formula & case & method & remark & ¹⁷⁷Hf A-tensor eigenvalue of smallest magnitude [MHz] & intermediate-magnitude principal value of the ¹⁷⁷Hf hyperfine tensor [MHz] & ¹⁷⁷Hf A-tensor eigenvalue of largest magnitude [MHz] \\
\hline
baddeleyite-type hafnium oxide & F$_{O}$-Sr$_{Hf}$, charge 0, spin 1/2, on the O site with 3 Hf at a mean 2.08 Å, about C1 symmetry, nucleus: Hf with 7 O at 2.02 to 2.43 Å, 2.03 Å from the atom with the most spin & HSE06 hybrid DFT & this charge is never the stable one; the isotropic part lacks core polarization & -23.2 & -24.1 & -26.4 \\